Simulation summary

W₂Mg₃ in Fmmm, using the W₂Al₃ cell parameters / DFT-PBE / mean distance to the closest neighbouring atom 2.696 angstrom / average nearest-neighbor distance at the 14-coordinate Mg site 2.918 angstrom
Ge₃Si₁₁ in R3m / GFN1-xTB (tight binding) (remark: without LO-TO splitting) / top zone-centre optical mode 443 cm⁻¹
ordered Ba₀.₅Ca₀.₅Si₂ in P2/m / DFT-PBE / ΔE_f -0.35 eV per atom
Hf₂TiVO₈ in Cm / PBE0 / calculated band gap 3.53 eV
ZrNb₃Si₄ in Pmm2 / DFT-PBE / density of electronic states g(E) within roughly 0.2 eV on either side of the Fermi level 0.484 states/eV per atom
InGaO₃ in R3c, (11-20)-plane biaxial strain: +3%, cell clamped out of plane / PW91 / m_e* 0.12 m_e
BeGeP2 in I-42d, -3% uniaxial strain along [001] / DFT-PBEsol / mean atomic volume 17.2 Å³/atom
CsAu in Pm-3m, ε_[111] = -2.25%, uniaxial / DFT (LDA) (remark: doubtful) / mean high-frequency relative permittivity 7.335 / directionally averaged long-wavelength refractive index 2.708